Computed values

crystal; symmetry; method; result
Li4SnPbI8; P-1, No. 2; PBEsol+D3; directional harmonic mean hole mass ⟨1/mh*⟩⁻¹ 0.549 m_e
ScCuSSe; C2/m, No. 12; PBEsol; "directional harmonic mean hole mass ⟨1/mh*⟩⁻¹ 0.312 m_e; G_VRH 34.47 GPa; Young's modulus (Voigt–Reuss–Hill average) 88.83 GPa; VRH Poisson's ratio 0.289; polycrystalline longitudinal sound velocity 4.895 km s⁻¹"